Computed values

| Formula | Functional | Shortest bond from adsorbate Mo to surface Si [Å] | Shortest bond from adsorbate Mo to surface Mo [Å] | Shortest bond from adsorbate F to surface Mo [Å] | Longest Mo-F bond length within the adsorbate [Å] |
|---|---|---|---|---|---|
| MoF3 on the Mo/Si-terminated (110) surface of tetragonal MoSi2 | rev-vdW-DF2 | 2.38 | 2.94 | 2.15 | 2.04 |